Crystal; Method; Interface energy per unit area [J/m^2]
nickel germanide/aluminum nitride (10-10) Schottky junction; DFT-r2SCAN; 2.37